Simulation summary

At the PBEsol level, orthorhombic ordered Cd₀.₇₅Mg₀.₁₂₅Zn₀.₁₂₅S₀.₇₅Se₀.₂₅ (Fmm2, No. 42) (+3.6% biaxial strain in the (010) plane, other dimensions held) shows a hole mass (harmonic mean over directions) of 0.291 m_e, an energy relative to the unstrained cell of 23.93 meV/atom and a mean in-plane stress, positive in tension of 4.241 GPa.
At the DSH level, trigonal Li₂TeCl₆ (P3̄1m, No. 162) (+3% uniaxial strain along [1-100]) shows a calculated band gap of 4.48 eV.